r²SCAN gives CuZn2AlS4 (I-42m) an average volume per atom of 19.0 Å³/atom. r2SCAN+rVV10 gives NaPbBi (P6̄m2) an average volume per atom of 29.9 Å³/atom.